Formula & Symmetry & Functional & Remark & Result \\
\hline
BaAgGa2 & R-3m & DFT-r2SCAN & - & average Bader charge of Ba 1.22 e; average Bader charge of Ag -0.57 e; average Bader charge of Ga -0.32 e \\
triclinic NbSe$_2$ICl & P$\bar{1}$ & r²SCAN+rVV10 shifted to the HSE06 gap & - & refractive index n for 589 nm light polarised at 15° to the c axis 2.72; n(589 nm) at 28° from the a axis 3.03; principal refractive index at 589 nm (55° from b) 3.13 \\
livingstonite HgSb$_4$S$_8$ & - & r²SCAN+SOC & - & spin splitting ΔE$_{VB}$ 0.00 meV; spin-splitting coefficient α$_{VB}$ 0.00 eV Å; SOC-induced conduction-band spin splitting 0.00 meV; linear spin-splitting coefficient of the conduction band 0.00 eV Å \\
monoclinic Rb$_2$SiSeS$_2$ & C2/m & r²SCAN+rVV10 & - & electron DOS effective mass 1.1 m0; CB effective density of states at 300 K 2.7e+19 cm⁻³; energy separation to the next conduction band 0.76 eV; hole mass 1.9 m0; effective hole mass for density of states calculations 1.8 m0; effective density of states in the valence band at 300 K 6.1e+19 cm⁻³ \\
monoclinic NaSb$_2$F$_7$·H$_2$O & P2$_1$/c & DFT-r2SCAN & - & magnitude of the O quadrupole coupling constant 7.41 MHz; highest NQR transition frequency for O 1.99 MHz \\
rhombohedral Ag$_7$SbTe$_6$ & R3 & r²SCAN+rVV10 & - & electric field gradient V$_{zz}$ at Sb 0.89 ×10²¹ V/m²; (V$_{xx}$ − V$_{yy}$)/V$_{zz}$ at the Sb site 0.00; magnitude of the Sb quadrupole coupling constant 11.7 MHz; highest NQR transition frequency for Sb 3.51 MHz \\
rhombohedral Bi$_2$MnSnO$_6$ & R3 & r²SCAN+SOC & - & magnetocrystalline anisotropy coefficient 0.029 MJ/m³; magnetocrystalline anisotropy energy 0.025 meV per magnetic atom \\
C10H13NOS & P-1 & r²SCAN+rVV10 & - & calculated E$_g$^dir 3.31 eV \\
rhombohedral Rh$_3$In$_3$Sn & R$\bar{3}$m & DFT-r2SCAN & - & absorption cross section per unit volume of a small sphere in water from 400 to 700 nm 26 μm²/μm³; absorption cross section per unit volume of a small sphere in water from 700 to 1350 nm 7.7 μm²/μm³ \\
rhombohedral Y$_2$BiAs & R$\bar{3}$m & r²SCAN+rVV10 & - & average volume per atom 28 Å3/atom \\
rhombohedral Tl$_2$SrSe$_2$ & R$\bar{3}$m & r²SCAN+rVV10 & - & ab-plane effective electron mass 0.48 m0; electron effective mass along c 0.45 m0 \\
rhombohedral ZrTiN$_2$ & R$\bar{3}$m & DFT-r2SCAN & metallic, and in good metals electrons carry most of the heat & electronic thermal conductivity κ$_e$ at 300 K estimated using the Wiedemann-Franz law 37 W m-1 K-1; Pugh's ratio B/G 1.62; v$_l$ 8.75 km s⁻¹; transverse wave speed c$_T$ 5.09 km s⁻¹; mean acoustic wave velocity 5.65 km s⁻¹; Debye temp. 761 K; lower limit of lattice thermal conductivity 2.2 W m-1 K-1 \\
hexagonal YCo$_2$Al$_9$ & P6/mmm & DFT-r2SCAN & - & stiffness coefficient c$_{11}$ 170 GPa; stiffness coefficient c$_{12}$ 84.9 GPa; stiffness coefficient c$_{13}$ 57.1 GPa; stiffness coefficient c$_{33}$ 168 GPa; stiffness coefficient c$_{44}$ 71.5 GPa \\
Ag3AlF6 & C2/m & DFT-r2SCAN & - & stiffness coefficient c$_{46}$ -1.8 GPa \\
orthorhombic BaAgP$_3$O$_9$ & P2$_1$2$_1$2$_1$ & DFT-r2SCAN & - & electric field gradient V$_{zz}$ at Ag 6.34 ×10²¹ V/m²; (V$_{xx}$ − V$_{yy}$)/V$_{zz}$ at the Ag site 0.92; electric field gradient V$_{zz}$ at Ba -7.62 ×10²¹ V/m²; (V$_{xx}$ − V$_{yy}$)/V$_{zz}$ at the Ba site 0.72; magnitude of the Ba quadrupole coupling constant 43.5 MHz; highest NQR transition frequency for Ba 23.6 MHz \\
BaMn2Ru4O11 & C2/c & r²SCAN+U & - & slope of ln(magnetic moment) vs. ln(volume) 0.94; bulk modulus of elasticity 158 GPa \\
tetragonal La$_2$Pd$_4$Ga$_3$Bi & P$\bar{4}$m2 & DFT-r2SCAN & - & average Bader volume per La atom 22.6 Å^3; average Bader volume per Pd atom 22.1 Å^3; average Bader volume per Ga atom 16.7 Å^3; average Bader volume per Bi atom 25.2 Å^3 \\
Zr5Ge4 & P41212 & DFT-r2SCAN & metallic, and in good metals electrons carry most of the heat & Pugh's ratio B/G 1.70; v$_l$ 5.75 km s⁻¹; transverse wave speed c$_T$ 3.30 km s⁻¹; mean acoustic wave velocity 3.67 km s⁻¹; Debye temp. 407 K; lower limit of lattice thermal conductivity 0.96 W m-1 K-1 \\
monoclinic Cu$_2$GaAlO$_2$(AsO$_4$)$_2$ & P2$_1$ & r²SCAN+U & - & formation energy -1.7 eV atom⁻¹ \\
triclinic Hf$_7$N$_8$ & P$\bar{1}$ & DFT-r2SCAN & - & average volume per atom 12 Å3/atom \\
A15 Zr$_3$Au & - & DFT-r2SCAN & - & number of 4d electrons per zirconium atom in filled states 3.1; zirconium 4d band centre (filled states only, Fermi level at zero) -1.32 eV; number of 5d electrons per gold atom in filled states 9.4; gold 5d band centre (filled states only, Fermi level at zero) -5.07 eV \\
monoclinic MgPd$_6$As$_2$ & C2/m & DFT-r2SCAN & - & 4d-projected local density of states at the Fermi level per eV per palladium atom 0.33; 4s-projected local density of states at the Fermi level per eV per arsenic atom 0.11; 4p-projected local density of states at the Fermi level per eV per arsenic atom 0.50 \\
YCo4Al8 & I4/mmm & DFT-r2SCAN & - & real part of the dielectric constant at a wavelength of 633 nm 1.1; absorptive part ε$_2$ of the complex permittivity for 633 nm light 15 \\
monoclinic Tl$_2$Pb$_2$Te$_3$ & C2/m & r²SCAN+rVV10 & - & electron DOS effective mass 0.36 m0; CB effective density of states at 300 K 5.4e+18 cm⁻³; energy separation to the next conduction band 0.99 eV; hole mass 0.29 m0; effective hole mass for density of states calculations 0.51 m0; effective density of states in the valence band at 300 K 9e+18 cm⁻³ \\
tetragonal Hf$_3$ZrZn$_4$ & P4/mmm & DFT-r2SCAN & - & stiffness coefficient c$_{11}$ 161 GPa; stiffness coefficient c$_{12}$ 104 GPa; stiffness coefficient c$_{13}$ 105 GPa; stiffness coefficient c$_{33}$ 161 GPa; stiffness coefficient c$_{44}$ 86.5 GPa; stiffness coefficient c$_{66}$ 86.6 GPa \\
BaRhBiSb & P4/nmm & r²SCAN+rVV10 & - & interband imaginary permittivity ε″ at 3 eV 6.1; interband imaginary permittivity ε″ at 5 eV 6.6 \\
monoclinic ZrTa$_2$Te$_6$ & C2/m & r²SCAN+rVV10 & - & reflectance (λ = 450 nm) 28 %; reflectance (λ = 550 nm) 30 %; reflectance (λ = 633 nm) 37 %; reflectance (λ = 650 nm) 39 % \\
orthorhombic Ba$_4$In$_3$Al & Pmm2 & DFT-r2SCAN & - & magnetization M 0.0 μ_B/atom \\
tetragonal MnFe$_3$Rh$_4$ & P4/mmm & DFT-r2SCAN & - & real part of the dielectric constant at a wavelength of 633 nm 9.7; absorptive part ε$_2$ of the complex permittivity for 633 nm light 30 \\
CoMoO₆Sr₂ & P1̄ & r²SCAN+U & - & magnetization M 0.0 μ_B/atom \\
monoclinic Cm$_2$SCl$_4$ & C2/c & DFT-r2SCAN & - & electric field gradient V$_{zz}$ at S 1.75 ×10²¹ V/m²; (V$_{xx}$ − V$_{yy}$)/V$_{zz}$ at the S site 0.26; magnitude of the S quadrupole coupling constant 2.93 MHz; highest NQR transition frequency for S 1.48 MHz \\
monoclinic C$_4$H$_8$CaO$_{10}$P$_2$ & P2/c & DFT-HSE06 & - & calculated E$_g$^dir 6.98 eV; calculated SOC-corrected band gap 6.96 eV \\